DFT results

r²SCAN run on hexagonal NiSc6Te2 (P-62m) finished: rms displacement along one axis at 0 K (Sc) = 0.050 Å, rms displacement along one axis at 0 K (Ni) = 0.058 Å, rms displacement along one axis at 0 K (Te) = 0.036 Å
r²SCAN run on orthorhombic ordered Mg0.75Hg0.25S (Pmn2_1) finished: rms displacement along one axis at 0 K (Mg) = 0.060 Å, rms displacement along one axis at 0 K (Hg) = 0.044 Å, rms displacement along one axis at 0 K (S) = 0.054 Å
r²SCAN run on orthorhombic Y3Ba2Si2O8F5 (Pba2) finished: rms displacement along one axis at 0 K (Ba) = 0.038 Å, rms displacement along one axis at 0 K (Y) = 0.035 Å, rms displacement along one axis at 0 K (Si) = 0.041 Å, rms displacement along one axis at 0 K (O) = 0.058 Å, rms displacement along one axis at 0 K (F) = 0.066 Å
r²SCAN run on scheelite-type samarium vanadate finished: rms displacement along one axis at 0 K (Sm) = 0.031 Å, rms displacement along one axis at 0 K (V) = 0.037 Å, rms displacement along one axis at 0 K (O) = 0.058 Å
r²SCAN+rVV10 run on monoclinic AlYTe2 (Pm) finished: rms displacement along one axis at 0 K (Y) = 0.040 Å, rms displacement along one axis at 0 K (Al) = 0.059 Å, rms displacement along one axis at 0 K (Te) = 0.038 Å
r²SCAN run on orthorhombic AgPd2Ca2 (Immm) finished: rms displacement along one axis at 0 K (Ca) = 0.055 Å, rms displacement along one axis at 0 K (Pd) = 0.043 Å, rms displacement along one axis at 0 K (Ag) = 0.045 Å
r²SCAN+U run on CoSnF6 (R-3) finished: rms displacement along one axis at 0 K (Co) = 0.042 Å, rms displacement along one axis at 0 K (Sn) = 0.034 Å, rms displacement along one axis at 0 K (F) = 0.065 Å
r²SCAN run on hexagonal CuDy3GeS7 (P6_3) finished: rms displacement along one axis at 0 K (Dy) = 0.036 Å, rms displacement along one axis at 0 K (Cu) = 0.049 Å, rms displacement along one axis at 0 K (Ge) = 0.039 Å, rms displacement along one axis at 0 K (S) = 0.050 Å
r²SCAN run on tetragonal IrNa4O4 (I4/m) finished: rms displacement along one axis at 0 K (Na) = 0.063 Å, rms displacement along one axis at 0 K (Ir) = 0.031 Å, rms displacement along one axis at 0 K (O) = 0.059 Å
r²SCAN+rVV10 run on FePd2O6 (P-31m) finished: rms displacement along one axis at 0 K (Fe) = 0.041 Å, rms displacement along one axis at 0 K (Pd) = 0.031 Å, rms displacement along one axis at 0 K (O) = 0.053 Å
r²SCAN run on orthorhombic AuLa (Cmcm) finished: rms displacement along one axis at 0 K (La) = 0.039 Å, rms displacement along one axis at 0 K (Au) = 0.038 Å
r²SCAN+U run on monoclinic Nb2CoMg2O8 (C2/c) finished: rms displacement along one axis at 0 K (Mg) = 0.050 Å, rms displacement along one axis at 0 K (Co) = 0.041 Å, rms displacement along one axis at 0 K (Nb) = 0.033 Å, rms displacement along one axis at 0 K (O) = 0.055 Å
r²SCAN run on Cu2CdO4 (I41/a) finished: rms displacement along one axis at 0 K (Cu) = 0.036 Å, rms displacement along one axis at 0 K (Cd) = 0.037 Å, rms displacement along one axis at 0 K (O) = 0.054 Å
r²SCAN run on rhombohedral indium gallium zinc oxide (R3m) finished: rms displacement along one axis at 0 K (Zn) = 0.041 Å, rms displacement along one axis at 0 K (In) = 0.033 Å, rms displacement along one axis at 0 K (Ga) = 0.035 Å, rms displacement along one axis at 0 K (O) = 0.053 Å
r²SCAN run on monoclinic antimony pentoxide (C2/c) finished: rms displacement along one axis at 0 K (Sb) = 0.029 Å, rms displacement along one axis at 0 K (O) = 0.054 Å
r²SCAN+U run on perovskite VTbO3 (Pnma) finished: rms displacement along one axis at 0 K (Tb) = 0.031 Å, rms displacement along one axis at 0 K (V) = 0.036 Å, rms displacement along one axis at 0 K (O) = 0.053 Å
r²SCAN+rVV10 run on orthorhombic Ca3Te2Se (Immm) finished: rms displacement along one axis at 0 K (Ca) = 0.054 Å, rms displacement along one axis at 0 K (Te) = 0.039 Å, rms displacement along one axis at 0 K (Se) = 0.045 Å
r²SCAN run on GdTa7O19 (P-6c2) finished: rms displacement along one axis at 0 K (Gd) = 0.033 Å, rms displacement along one axis at 0 K (Ta) = 0.028 Å, rms displacement along one axis at 0 K (O) = 0.055 Å
r²SCAN+U+rVV10 run on orthorhombic Mn2RbCl5 (Cmcm) finished: rms displacement along one axis at 0 K (Rb) = 0.055 Å, rms displacement along one axis at 0 K (Mn) = 0.053 Å, rms displacement along one axis at 0 K (Cl) = 0.062 Å
r²SCAN+rVV10 run on tetragonal ThP2S6 (P4_2/m) finished: rms displacement along one axis at 0 K (Th) = 0.034 Å, rms displacement along one axis at 0 K (P) = 0.049 Å, rms displacement along one axis at 0 K (S) = 0.059 Å
r²SCAN run on cubic calcium nitride hydride (Fd-3m) finished: rms displacement along one axis at 0 K (Ca) = 0.048 Å, rms displacement along one axis at 0 K (N) = 0.060 Å, rms displacement along one axis at 0 K (H) = 0.162 Å
r²SCAN run on hexagonal calcium hexaaluminate (P6_3mc) finished: rms displacement along one axis at 0 K (Ca) = 0.063 Å, rms displacement along one axis at 0 K (Al) = 0.042 Å, rms displacement along one axis at 0 K (O) = 0.050 Å
r²SCAN+U run on PdF2-type cobalt(II) fluoride finished: rms displacement along one axis at 0 K (Co) = 0.042 Å, rms displacement along one axis at 0 K (F) = 0.060 Å
r²SCAN run on monoclinic AuNa5O4 (C2/m) finished: rms displacement along one axis at 0 K (Na) = 0.063 Å, rms displacement along one axis at 0 K (Au) = 0.031 Å, rms displacement along one axis at 0 K (O) = 0.059 Å